{"compound": "plasma-free ALD of Mo metal on Mo(110) by successive pulses of MoBr₄, CH₃CH₂I and H₂", "system": "doses: 10 Pa for 2 s then 100 Pa for 10 s then 100 Pa for 10 s, with 5 s purges", "method": "a mean-field microkinetic model on r²SCAN+rVV10//rev-vdW-DF2 (worse than guessing on published processes)", "remark": "this model missed its lab check; no growth of Mo; that may be false, as this functional puts deposition too far uphill", "net per-cycle Mo growth at 200 °C [atoms/nm²]": 0.00, "net per-cycle Mo growth at 300 °C [atoms/nm²]": 0.00}